Calculated properties

## nickel germanide (NiGe), slab cut parallel to the (100) plane, about 8 Å thick, with Al for the outermost Ge
DFT-PBE results
work function: 4.24 eV